{"formula": "MnCd2Rb3Cl9", "sg": "P-3m1", "xc": "r²SCAN+U+rVV10", "NN Mn–Cl separation [Å]": 2.51, "NN Cd–Cl separation [Å]": 2.59, "NN Rb–Cl separation [Å]": 3.62}
{"formula": "Ni2SnSb", "sg": "Pmmn", "xc": "DFT (r2SCAN)", "nearest-neighbour spacing d(Ni–Ni) [Å]": 2.51, "NN Ni–Sb separation [Å]": 2.57, "NN Ni–Sn separation [Å]": 2.62}
{"formula": "NaEuMo2O8", "sg": "I-4", "xc": "DFT (r2SCAN)", "NN Mo–O separation [Å]": 1.78, "NN Eu–O separation [Å]": 2.41, "NN Na–O separation [Å]": 2.47}
{"formula": "C4H10Cu2I2N2", "sg": "C2/c", "xc": "r²SCAN+rVV10", "NN N–H separation [Å]": 1.02, "NN H–C separation [Å]": 1.09, "NN N–Cu separation [Å]": 2.09, "NN Cu–I separation [Å]": 2.61}